Relaxed structures from a DFT study of a Si vacancy near the interface of SiO2 on Si0.5Ge0.5(001) strained to Si

They can include metastable forms and reference structures, such as a clean host or a free molecule. Learned potentials proposed many of the starting structures, and made any amorphous part.

A periodic cell (Ge44H6O69Si88), relaxed in HSE06:
207
Lattice="10.8886 0 0 0 10.8886 0 0.5626 0.159 30.5215" pbc="T T T"
O 2.871 8.143 0.154
O 8.377 2.659 0.275
Si 4.406 4.145 0.636
Si 1.702 7.068 0.601
Si 3.939 9.303 0.644
Si 1.333 1.2 0.714
Si 7.284 1.53 0.775
Si 7.517 7.332 0.78
Si 9.149 9.093 0.755
Si 9.45 3.767 0.856
Si 2.814 5.388 1.88
Ge 5.63 8.214 1.948
Si 8.318 5.478 2.017
Ge 0.143 8.214 1.974
Si 2.809 10.843 2.03
Ge 5.717 2.784 2.056
Si 8.284 10.807 2.122
Ge 0.125 2.611 2.169
Ge 4.213 6.757 3.314
Ge 4.219 1.371 3.371
Si 1.547 4.063 3.393
Ge 9.719 6.777 3.441
Si 7.021 4.142 3.482
Si 1.49 9.523 3.453
Si 6.883 9.54 3.486
Ge 9.634 1.249 3.556
Si 2.894 2.755 4.798
Ge 0.181 5.369 4.848
Ge 5.56 5.426 4.834
Si 2.881 8.15 4.758
Si 8.303 8.179 4.793
Si 8.335 2.749 4.851
Ge 0.143 10.79 4.939
Ge 5.543 10.885 4.879
Ge 1.553 1.367 6.225
Ge 6.991 1.378 6.25
Si 4.202 4.082 6.24
Ge 1.576 6.775 6.223
Ge 6.98 6.809 6.229
Si 4.158 9.497 6.218
Si 9.669 4.051 6.259
Si 9.598 9.467 6.273
Ge 5.621 2.785 7.633
Si 8.309 5.392 7.624
Ge 11.017 8.127 7.614
Ge 5.578 8.2 7.633
Si 2.846 10.839 7.622
Ge 0.163 2.727 7.667
Si 2.876 5.394 7.671
Si 8.302 10.849 7.667
Ge 4.215 1.371 8.961
Ge 9.646 6.743 9.046
Si 1.482 9.492 8.991
Ge 9.659 1.339 9.09
Si 1.553 4.036 9.077
Si 7.004 4.09 9.073
Ge 4.21 6.807 9.072
Si 6.943 9.531 9.059
Si 2.908 2.672 10.448
Si 2.827 8.23 10.427
Si 8.292 8.162 10.402
Ge 5.526 10.892 10.43
Si 8.317 2.736 10.491
Ge 5.605 5.414 10.481
Ge 11.049 5.361 10.461
Ge 11.078 10.815 10.479
Ge 1.544 6.785 11.841
Si 9.606 9.476 11.803
Si 3.889 9.826 11.795
Ge 1.901 1.004 11.876
Ge 6.896 1.387 11.878
Si 4.215 4.047 11.85
Si 9.747 3.982 11.889
Ge 6.939 6.874 11.881
Ge 0.381 2.533 13.247
Si 2.921 5.408 13.233
Ge 10.975 8.139 13.209
Ge 5.398 8.426 13.167
Si 8.226 10.794 13.159
Si 8.354 5.401 13.271
Ge 5.519 2.763 13.375
Ge 9.637 1.222 14.479
Si 1.631 4.05 14.636
Ge 4.253 6.878 14.594
Si 1.47 9.461 14.568
Si 6.878 9.561 14.646
Si 7.009 4.135 14.71
Ge 9.638 6.788 14.744
Ge 4.132 1.415 14.903
Si 8.389 2.657 15.908
Si 10.949 10.715 15.872
Ge 11.14 5.377 16.035
Si 2.803 8.182 15.959
Si 8.232 8.24 16.047
Ge 5.824 5.734 16.071
Ge 5.614 10.892 16.188
Si 3.021 3.028 16.27
O 1.055 0.885 16.622
Si 10.065 3.627 17.198
Si 9.417 9.751 17.342
Si 7.331 1.183 17.392
Si 4.243 4.653 17.36
Si 1.826 6.586 17.367
Si 3.984 9.594 17.369
Si 0.774 2.029 17.729
O 2.26 2.692 17.733
Ge 6.947 7.178 17.772
O 3.082 5.682 17.91
O 8.417 10.944 17.89
H 3.068 10.549 18.051
H 9.6 4.056 18.526
O 5.058 4.045 18.628
O 6.825 2.052 18.676
O 1.082 7.207 18.67
O 9.955 8.938 18.661
Si 5.343 8.55 18.904
O 11.176 1.27 19.068
Si 6.34 3.424 19.376
Si 10.63 7.675 19.423
O 7.572 4.479 19.455
O 9.602 6.414 19.49
Si 8.024 6.033 19.668
O 5.939 9.845 19.742
O 4.782 7.526 20.064
Si 10.91 1.272 20.653
O 5.844 3.095 20.859
O 11.069 8.171 20.895
O 9.325 1.207 21.028
O 0.662 2.63 21.207
O 7.745 6.348 21.248
Si 5.641 10.412 21.234
O 0.696 10.806 21.246
O 4.647 0.79 21.285
O 3.259 2.975 21.514
Si 4.716 2.345 21.728
Si 4.583 7.678 21.667
O 1.603 4.979 21.927
Si 10.935 9.455 21.863
O 7.038 10.902 21.854
O 3.06 7.271 22.013
Si 8.594 0.25 22.122
Si 1.792 3.361 22.085
O 4.934 9.212 22.066
O 9.351 9.711 22.099
O 5.548 6.705 22.511
Si 7.039 6.125 22.694
Si 2.342 6.087 22.842
O 6.993 4.564 23.14
O 5.223 2.534 23.254
O 0.773 9.171 23.265
O 8.753 0.916 23.576
O 1.55 2.832 23.587
O 3.479 5.259 23.637
O 1.349 6.716 23.939
O 7.76 6.958 23.879
Si 6.215 3.5 24.093
H 1.996 3.246 24.329
Si 0.681 8.09 24.454
O 10.047 7.774 24.806
O 7.223 2.557 24.926
Si 8.101 1.203 25.014
O 5.345 4.343 25.166
Si 3.934 5.112 25.167
Si 8.611 7.228 25.227
O 7.19 10.813 25.459
O 2.758 4.205 25.827
O 4.069 6.559 25.849
O 1.409 8.669 25.753
O 9.329 1.452 26.032
O 8.758 5.827 26.04
O 7.958 8.37 26.18
O 5.445 8.826 26.227
Si 6.885 9.555 26.44
H 2.864 10.626 26.416
O 0.784 2.671 26.68
Si 4.557 7.657 26.932
Si 2.167 9.449 26.944
Si 2.056 3.556 27.128
Si 10.176 2.231 27.155
O 9.392 3.615 27.499
Si 9.002 5.194 27.508
O 3.258 8.394 27.558
O 3.157 2.624 27.848
O 5.33 4.159 27.932
O 6.913 10.165 27.947
O 5.426 6.839 28.036
O 1.642 4.759 28.108
O 1.092 9.939 28.053
O 10.216 6.032 28.209
O 5.407 1.461 28.278
O 7.632 5.367 28.34
O 10.363 1.172 28.374
Si 4.602 2.835 28.533
Si 6.049 5.456 28.608
Si 6.171 0.233 29.019
Si 0.605 5.524 29.073
Si 11.03 10.752 29.075
O 9.924 9.737 29.7
O 1.433 6.706 29.799
O 5.104 10.226 29.848
H 7.786 7.251 29.873
O 7.261 0.909 29.99
O 4.435 3.152 30.112
O 10.917 4.473 30.141
H 2.515 2.234 30.247
O 5.782 5.385 30.211
O 0.968 0.317 30.381

A periodic cell (Ge44H6O69Si88, net moment 2 μB), relaxed in HSE06:
207
Lattice="10.8886 0 0 0 10.8886 0 0.5626 0.159 30.5215" pbc="T T T"
O 2.874 8.144 0.152
O 8.38 2.66 0.274
Si 4.409 4.148 0.633
Si 1.704 7.069 0.6
Si 3.942 9.305 0.642
Si 1.335 1.203 0.713
Si 7.287 1.532 0.773
Si 7.519 7.334 0.78
Si 9.152 9.095 0.755
Si 9.453 3.769 0.855
Si 2.817 5.39 1.879
Ge 5.632 8.216 1.948
Si 8.32 5.479 2.016
Ge 0.146 8.215 1.973
Si 2.81 10.844 2.029
Ge 5.72 2.786 2.053
Si 8.285 10.809 2.121
Ge 0.126 2.612 2.169
Ge 4.215 6.758 3.314
Ge 4.222 1.373 3.369
Si 1.55 4.064 3.392
Ge 9.721 6.778 3.44
Si 7.023 4.143 3.481
Si 1.493 9.524 3.453
Si 6.885 9.542 3.486
Ge 9.635 1.251 3.556
Si 2.897 2.756 4.797
Ge 0.184 5.37 4.848
Ge 5.562 5.426 4.834
Si 2.882 8.151 4.759
Si 8.305 8.181 4.793
Si 8.336 2.749 4.851
Ge 0.145 10.791 4.938
Ge 5.545 10.887 4.878
Ge 1.555 1.367 6.223
Si 4.204 4.082 6.241
Ge 1.577 6.775 6.225
Ge 6.981 6.81 6.228
Si 4.159 9.499 6.217
Ge 6.992 1.379 6.252
Si 9.672 4.051 6.258
Si 9.6 9.468 6.274
Ge 5.621 2.784 7.636
Si 8.31 5.393 7.621
Ge 11.019 8.128 7.616
Ge 5.577 8.202 7.632
Si 2.846 10.839 7.624
Ge 0.166 2.726 7.667
Si 2.877 5.393 7.673
Si 8.304 10.85 7.669
Ge 4.214 1.371 8.966
Ge 9.647 6.743 9.045
Si 1.484 9.493 8.995
Ge 9.664 1.338 9.092
Si 1.555 4.032 9.079
Si 7.006 4.091 9.072
Ge 4.211 6.809 9.073
Si 6.941 9.533 9.059
Si 2.826 8.23 10.432
Si 8.29 8.162 10.399
Ge 5.525 10.893 10.435
Si 2.908 2.669 10.458
Si 8.32 2.737 10.489
Ge 5.607 5.416 10.479
Ge 11.048 5.358 10.459
Ge 0.193 10.815 10.487
Si 4.219 4.051 11.85
Ge 1.541 6.781 11.84
Si 9.602 9.474 11.801
Si 3.892 9.822 11.804
Ge 1.902 1.001 11.894
Ge 6.9 1.39 11.875
Si 9.747 3.983 11.89
Ge 6.941 6.873 11.882
Si 2.921 5.408 13.233
Ge 10.959 8.122 13.204
Ge 5.403 8.423 13.171
Si 8.226 10.795 13.158
Ge 0.378 2.537 13.252
Si 8.356 5.402 13.274
Ge 5.536 2.778 13.371
Ge 9.635 1.222 14.48
Si 1.453 9.445 14.547
Si 1.631 4.052 14.637
Ge 4.252 6.878 14.595
Si 6.879 9.564 14.646
Si 7.016 4.143 14.717
Ge 9.633 6.782 14.753
Ge 4.152 1.436 14.883
Si 8.392 2.658 15.912
Si 10.95 10.709 15.862
Ge 11.141 5.376 16.041
Si 2.796 8.185 15.951
Si 8.23 8.241 16.049
Ge 5.823 5.736 16.074
Ge 5.613 10.901 16.181
Si 3.029 3.03 16.264
O 1.063 0.876 16.61
Si 10.074 3.619 17.203
Si 9.418 9.753 17.341
Si 7.332 1.183 17.393
Si 4.242 4.655 17.362
Si 1.828 6.589 17.369
Si 3.98 9.6 17.357
Si 0.786 2.017 17.721
O 2.272 2.68 17.725
Ge 6.944 7.183 17.773
O 3.082 5.685 17.915
O 8.42 10.946 17.893
H 3.065 10.552 18.044
H 9.615 4.041 18.535
O 5.055 4.042 18.629
O 6.824 2.051 18.676
O 1.086 7.213 18.672
O 9.96 8.943 18.66
Si 5.335 8.555 18.896
O 11.19 1.256 19.06
Si 6.34 3.425 19.375
O 7.572 4.482 19.447
Si 10.631 7.678 19.422
O 9.603 6.417 19.482
Si 8.025 6.035 19.666
O 5.933 9.85 19.733
O 4.771 7.532 20.054
Si 10.921 1.268 20.645
O 5.85 3.096 20.86
O 11.065 8.17 20.897
O 9.335 1.206 21.019
O 0.673 2.629 21.192
O 7.753 6.344 21.249
Si 5.645 10.413 21.228
O 0.705 10.804 21.245
O 4.651 0.791 21.287
O 3.266 2.977 21.514
Si 4.722 2.346 21.728
Si 4.582 7.679 21.659
O 7.046 10.9 21.838
O 1.607 4.98 21.918
Si 10.942 9.457 21.864
O 3.06 7.276 22.012
Si 8.6 0.255 22.116
Si 1.796 3.362 22.077
O 4.943 9.21 22.061
O 9.36 9.718 22.108
O 5.546 6.697 22.494
Si 7.038 6.123 22.69
Si 2.343 6.087 22.837
O 6.996 4.563 23.141
O 5.227 2.533 23.255
O 0.784 9.171 23.264
O 8.745 0.933 23.566
O 1.545 2.834 23.578
O 3.48 5.26 23.633
O 1.346 6.711 23.934
O 7.747 6.961 23.88
Si 6.217 3.502 24.095
H 1.991 3.246 24.322
Si 0.679 8.086 24.45
O 10.041 7.775 24.786
O 7.222 2.562 24.934
Si 8.101 1.208 25.01
O 5.345 4.348 25.164
Si 3.933 5.115 25.163
Si 8.608 7.23 25.221
O 7.195 10.814 25.452
O 2.758 4.208 25.824
O 4.068 6.564 25.845
O 1.398 8.655 25.758
O 9.333 1.453 26.025
O 8.762 5.83 26.035
O 7.962 8.373 26.178
O 5.448 8.828 26.222
Si 6.888 9.558 26.436
H 2.853 10.622 26.397
O 0.787 2.671 26.676
Si 4.558 7.661 26.927
Si 2.163 9.446 26.938
Si 10.178 2.233 27.149
Si 2.058 3.558 27.125
O 9.394 3.617 27.494
Si 9.004 5.196 27.504
O 3.26 8.399 27.553
O 3.159 2.626 27.845
O 5.332 4.161 27.928
O 6.915 10.169 27.942
O 5.427 6.841 28.032
O 1.642 4.76 28.105
O 1.093 9.94 28.05
O 10.217 6.033 28.207
O 5.409 1.463 28.277
O 7.633 5.369 28.335
O 10.363 1.174 28.369
Si 4.604 2.837 28.53
Si 6.051 5.458 28.604
Si 6.173 0.235 29.016
Si 0.606 5.526 29.072
Si 11.031 10.755 29.072
O 9.927 9.741 29.7
O 1.435 6.707 29.797
O 5.109 10.227 29.846
H 7.788 7.252 29.873
O 7.264 0.91 29.988
O 4.438 3.155 30.109
O 10.919 4.475 30.14
H 2.519 2.24 30.249
O 5.784 5.388 30.207
O 0.972 0.322 30.375

A periodic cell (Ge44H6O69Si88, charge -1, net moment 1 μB), relaxed in HSE06:
207
Lattice="10.8886 0 0 0 10.8886 0 0.5626 0.159 30.5215" pbc="T T T"
O 2.873 8.146 0.149
O 8.377 2.661 0.271
Si 4.412 4.148 0.642
Si 1.706 7.072 0.606
Si 3.941 9.306 0.645
Si 1.338 1.206 0.714
Si 7.286 1.533 0.779
Si 7.52 7.338 0.78
Si 9.155 9.097 0.758
Si 9.451 3.77 0.857
Si 2.818 5.391 1.882
Ge 5.632 8.218 1.948
Si 8.321 5.482 2.015
Ge 0.148 8.218 1.978
Si 2.812 10.849 2.028
Ge 5.72 2.786 2.062
Si 8.287 10.81 2.124
Ge 0.125 2.612 2.169
Ge 4.216 6.762 3.317
Ge 4.219 1.373 3.375
Si 1.548 4.066 3.393
Ge 9.719 6.78 3.442
Si 7.024 4.149 3.483
Si 1.494 9.532 3.455
Si 6.884 9.544 3.487
Ge 9.635 1.253 3.56
Si 2.893 2.758 4.801
Ge 0.182 5.373 4.849
Ge 5.564 5.431 4.837
Si 2.883 8.158 4.76
Si 8.302 8.182 4.795
Si 8.336 2.755 4.853
Ge 0.146 10.796 4.943
Ge 5.543 10.888 4.882
Ge 1.55 1.376 6.235
Si 4.203 4.085 6.24
Ge 1.576 6.782 6.221
Ge 6.98 6.815 6.236
Si 4.161 9.5 6.226
Ge 6.989 1.385 6.25
Si 9.669 4.057 6.262
Si 9.598 9.471 6.272
Ge 5.621 2.791 7.637
Si 8.31 5.396 7.63
Ge 11.013 8.129 7.614
Ge 5.58 8.202 7.646
Si 2.846 10.844 7.626
Ge 0.155 2.737 7.68
Si 2.876 5.401 7.665
Si 8.299 10.854 7.664
Ge 4.217 1.377 8.965
Si 1.478 9.494 8.988
Ge 9.642 1.344 9.095
Si 1.552 4.055 9.078
Si 7.004 4.095 9.082
Ge 9.646 6.747 9.054
Ge 4.209 6.801 9.079
Si 6.949 9.539 9.068
Si 2.906 2.69 10.44
Si 2.825 8.231 10.422
Si 8.301 8.171 10.415
Ge 5.528 10.896 10.436
Si 8.299 2.734 10.509
Ge 5.602 5.408 10.496
Ge 11.052 5.377 10.476
Ge 11.07 10.824 10.468
Ge 1.908 1.002 11.849
Si 9.623 9.481 11.818
Si 3.861 9.847 11.786
Ge 6.862 1.402 11.909
Si 4.222 4.029 11.869
Si 9.747 3.983 11.89
Ge 1.538 6.814 11.86
Ge 6.934 6.884 11.887
Ge 0.395 2.532 13.244
Si 2.924 5.415 13.225
Ge 5.387 8.445 13.17
Si 8.22 10.798 13.155
Si 8.352 5.403 13.271
Ge 11.05 8.229 13.263
Ge 5.412 2.679 13.452
Ge 9.65 1.212 14.473
Si 1.649 9.631 14.522
Si 1.662 4.039 14.635
Ge 4.251 6.886 14.597
Si 6.981 4.105 14.674
Ge 9.664 6.812 14.71
Si 6.866 9.579 14.655
Ge 3.858 1.163 14.805
Si 8.383 2.652 15.886
Si 10.986 10.701 15.851
Ge 11.151 5.381 16.003
Si 2.804 8.204 15.957
Si 8.23 8.233 16.028
Ge 5.821 5.71 16.055
Ge 5.583 10.941 16.164
Si 3.049 2.95 16.251
O 1.025 0.888 16.659
Si 10.053 3.647 17.165
Si 4.235 4.61 17.321
Si 1.837 6.581 17.341
Si 9.429 9.743 17.303
Si 7.327 1.173 17.368
Si 4.014 9.587 17.372
Si 0.759 2.061 17.729
O 2.248 2.707 17.73
Ge 6.946 7.164 17.75
O 3.086 5.66 17.872
O 8.434 10.941 17.858
H 3.087 10.521 18.073
H 9.579 4.092 18.484
O 5.062 4.032 18.607
O 9.97 8.931 18.632
O 6.847 2.042 18.672
O 1.091 7.18 18.662
Si 5.362 8.539 18.899
O 11.158 1.325 19.084
Si 6.342 3.415 19.354
Si 10.636 7.666 19.393
O 7.57 4.474 19.466
O 9.602 6.413 19.488
Si 8.02 6.032 19.648
O 5.97 9.822 19.762
O 4.799 7.516 20.069
Si 10.893 1.284 20.658
O 5.836 3.086 20.841
O 11.071 8.169 20.872
O 9.308 1.208 21.038
O 7.746 6.351 21.239
Si 5.645 10.4 21.237
O 0.681 10.81 21.235
O 4.647 0.778 21.284
O 0.639 2.626 21.26
O 3.251 2.958 21.517
Si 4.716 2.336 21.711
Si 4.591 7.672 21.664
Si 10.929 9.45 21.836
O 1.605 4.97 21.941
O 7.028 10.9 21.887
O 3.067 7.264 22.014
Si 8.59 0.24 22.125
Si 1.794 3.351 22.102
O 4.932 9.205 22.077
O 9.344 9.699 22.087
O 5.551 6.702 22.522
Si 7.047 6.125 22.68
Si 2.347 6.084 22.841
O 7.004 4.564 23.135
O 5.224 2.535 23.241
O 0.768 9.167 23.242
O 8.771 0.894 23.584
O 1.574 2.834 23.614
O 3.484 5.257 23.641
O 1.355 6.717 23.94
O 7.772 6.954 23.872
Si 6.221 3.497 24.076
H 2.034 3.257 24.343
Si 0.685 8.097 24.438
O 10.055 7.781 24.811
O 7.229 2.552 24.91
Si 8.108 1.2 25.01
O 5.356 4.336 25.16
Si 3.948 5.11 25.166
Si 8.617 7.23 25.218
O 7.193 10.816 25.464
O 1.42 8.688 25.731
O 2.772 4.209 25.836
O 4.086 6.558 25.848
O 9.331 1.457 26.034
O 8.767 5.831 26.037
O 7.959 8.369 26.174
O 5.447 8.831 26.233
Si 6.89 9.556 26.442
H 2.877 10.631 26.424
O 0.79 2.676 26.682
Si 4.56 7.658 26.932
Si 2.17 9.453 26.935
Si 2.063 3.56 27.132
Si 10.181 2.236 27.154
O 9.398 3.621 27.498
Si 9.008 5.199 27.506
O 3.253 8.389 27.549
O 3.162 2.626 27.852
O 5.334 4.161 27.931
O 6.92 10.165 27.949
O 5.427 6.842 28.041
O 1.088 9.938 28.039
O 1.646 4.763 28.109
O 10.222 6.037 28.207
O 5.413 1.463 28.276
O 7.635 5.371 28.334
O 10.368 1.175 28.371
Si 4.608 2.837 28.535
Si 6.053 5.458 28.61
Si 6.175 0.234 29.021
Si 0.608 5.527 29.077
Si 11.036 10.753 29.072
O 9.931 9.743 29.7
O 1.435 6.708 29.801
O 5.105 10.227 29.842
H 7.79 7.261 29.871
O 7.264 0.912 29.991
O 4.445 3.154 30.112
O 10.916 4.472 30.136
O 5.789 5.384 30.211
H 2.516 2.248 30.25
O 0.989 0.319 30.365

A periodic cell (Ge44H6O69Si88, charge -2), relaxed in HSE06:
207
Lattice="10.8886 0 0 0 10.8886 0 0.5626 0.159 30.5215" pbc="T T T"
O 2.847 8.162 0.156
O 8.353 2.673 0.279
Si 1.684 7.082 0.62
Si 1.318 1.226 0.725
Si 4.394 4.157 0.654
Si 3.92 9.319 0.658
Si 7.263 1.544 0.794
Si 7.496 7.354 0.794
Si 9.135 9.111 0.771
Si 9.425 3.781 0.872
Si 2.796 5.401 1.894
Si 8.296 5.496 2.03
Ge 0.124 8.227 1.994
Ge 5.606 8.229 1.968
Si 2.788 10.868 2.04
Ge 5.696 2.796 2.079
Si 8.26 10.821 2.139
Ge 0.094 2.619 2.187
Ge 4.186 6.773 3.34
Ge 4.189 1.393 3.399
Si 1.521 4.078 3.409
Si 6.996 4.166 3.502
Ge 9.688 6.797 3.465
Si 1.463 9.551 3.468
Si 6.855 9.559 3.508
Ge 9.602 1.265 3.582
Si 2.863 2.778 4.831
Si 2.852 8.181 4.776
Si 8.269 8.197 4.825
Si 8.302 2.768 4.873
Ge 0.158 5.389 4.868
Ge 5.532 5.441 4.866
Ge 5.511 10.903 4.905
Ge 0.108 10.804 4.968
Ge 1.544 6.813 6.238
Ge 1.522 1.38 6.254
Ge 6.952 1.403 6.275
Si 4.17 4.105 6.284
Si 9.642 4.068 6.277
Ge 6.939 6.834 6.268
Si 4.13 9.514 6.253
Si 9.552 9.489 6.313
Si 8.277 5.406 7.643
Ge 10.986 8.155 7.646
Ge 11.014 2.74 7.691
Ge 5.576 2.784 7.68
Si 2.853 5.459 7.697
Ge 5.545 8.228 7.69
Si 2.817 10.858 7.658
Si 8.228 10.861 7.708
Ge 4.198 1.353 9.029
Si 1.456 9.511 9.034
Ge 9.597 1.351 9.102
Si 1.524 4.087 9.062
Si 6.968 4.11 9.098
Ge 9.601 6.769 9.066
Ge 4.161 6.87 9.157
Si 6.851 9.588 9.154
Si 2.88 2.742 10.423
Si 8.257 8.197 10.423
Si 8.25 2.725 10.517
Ge 5.58 5.439 10.514
Ge 11.004 5.367 10.46
Si 2.778 8.299 10.544
Ge 11.032 10.852 10.484
Ge 5.324 10.806 10.617
Ge 1.872 1.087 11.815
Si 9.613 9.465 11.829
Ge 6.817 1.372 11.899
Si 4.223 4.036 11.877
Si 9.708 3.983 11.882
Ge 1.489 6.772 11.857
Ge 6.911 6.911 11.913
Si 3.531 9.89 12.192
Si 8.208 10.789 13.146
Ge 0.375 2.569 13.213
Si 2.922 5.415 13.227
Ge 5.354 8.451 13.213
Si 8.348 5.412 13.261
Ge 11.003 8.157 13.278
Ge 5.461 2.713 13.459
Si 1.798 9.516 14.294
Ge 9.691 1.181 14.427
Si 1.679 4.02 14.627
Ge 4.283 6.84 14.628
Ge 3.961 1.158 14.718
Si 7.032 4.103 14.673
Ge 9.657 6.754 14.732
Si 6.883 9.559 14.666
Si 11.125 10.637 15.676
Si 8.438 2.621 15.857
Si 2.803 8.168 15.942
Ge 0.296 5.35 16.02
Si 8.247 8.202 16.023
Ge 5.864 5.671 16.075
Si 3.109 2.908 16.193
Ge 5.639 10.954 16.169
O 1.081 0.802 16.6
Si 10.113 3.582 17.153
Si 9.548 9.697 17.196
Si 4.275 4.55 17.306
Si 4.025 9.591 17.325
Si 7.427 1.132 17.35
Si 1.89 6.538 17.352
Si 0.823 1.979 17.665
O 2.31 2.625 17.675
Ge 6.955 7.165 17.749
O 8.601 10.933 17.777
O 3.137 5.606 17.879
H 3.112 10.513 18.059
H 9.65 3.985 18.495
O 10.1 8.905 18.542
O 5.105 3.925 18.579
O 6.977 1.999 18.68
O 1.161 7.099 18.706
Si 5.359 8.541 18.866
O 0.35 1.265 19.048
Si 6.412 3.366 19.325
O 7.604 4.468 19.441
Si 10.69 7.642 19.36
O 9.625 6.415 19.465
Si 8.043 6.03 19.624
O 5.979 9.819 19.739
O 4.787 7.531 20.053
Si 10.948 1.265 20.615
O 5.91 3.049 20.824
O 11.081 8.165 20.851
O 9.362 1.21 21.01
O 0.696 2.613 21.21
O 7.779 6.334 21.23
Si 5.669 10.4 21.21
O 0.718 10.799 21.233
O 4.662 0.772 21.277
O 3.305 2.984 21.472
Si 4.607 7.679 21.646
Si 4.758 2.335 21.68
Si 10.946 9.442 21.815
O 7.057 10.915 21.841
O 1.636 4.969 21.919
O 3.085 7.279 22.026
Si 8.618 0.252 22.089
Si 1.84 3.35 22.055
O 4.972 9.206 22.07
O 9.364 9.707 22.067
O 5.567 6.694 22.492
Si 7.063 6.124 22.66
Si 2.362 6.085 22.83
O 7.016 4.568 23.137
O 5.238 2.541 23.22
O 0.767 9.152 23.232
O 8.774 0.903 23.557
O 1.627 2.819 23.566
O 3.494 5.26 23.64
O 1.352 6.704 23.925
O 7.772 6.96 23.863
Si 6.226 3.498 24.066
H 2.067 3.253 24.3
Si 0.685 8.083 24.427
O 10.057 7.769 24.813
O 7.233 2.551 24.901
Si 8.116 1.201 24.986
O 5.356 4.327 25.156
Si 3.954 5.112 25.164
Si 8.612 7.231 25.213
O 7.206 10.817 25.453
O 1.422 8.674 25.72
O 2.771 4.225 25.841
O 4.1 6.562 25.843
O 9.342 1.462 26.008
O 8.75 5.833 26.037
O 7.958 8.375 26.169
O 5.447 8.84 26.235
Si 6.891 9.566 26.44
H 2.857 10.629 26.422
O 0.786 2.688 26.673
Si 4.562 7.663 26.931
Si 2.156 9.445 26.931
Si 10.177 2.239 27.141
Si 2.057 3.572 27.133
O 9.386 3.62 27.486
Si 8.997 5.199 27.505
O 3.249 8.389 27.542
O 3.152 2.634 27.852
O 5.323 4.168 27.932
O 6.912 10.182 27.944
O 5.427 6.848 28.041
O 1.066 9.924 28.029
O 1.632 4.766 28.118
O 10.212 6.036 28.201
O 5.397 1.467 28.279
O 7.627 5.368 28.337
O 10.362 1.173 28.352
Si 4.597 2.844 28.542
Si 6.045 5.462 28.617
Si 6.162 0.239 29.028
Si 0.592 5.532 29.087
Si 11.03 10.757 29.068
O 9.922 9.761 29.71
O 1.417 6.715 29.807
O 5.094 10.226 29.844
H 7.765 7.278 29.884
O 7.247 0.923 29.996
O 4.434 3.164 30.115
O 10.888 4.48 30.141
O 5.774 5.391 30.214
O 1.002 0.339 30.338
H 2.493 2.292 30.281
